Simulation summary

DFT-PBEsol predicts that Si₂GeN₄ [P2₁/m, no. 11] (-2.4% biaxial strain in the (100) plane) has a longest distance from Si to its first shell of neighbours of 1.734 Å and a strain normal to the (100) plane of 1.845 %.
BLYP predicts that cristobalite-type aluminium phosphate [I4̄, no. 82] has a mean electron effective mass of 0.57 electron masses.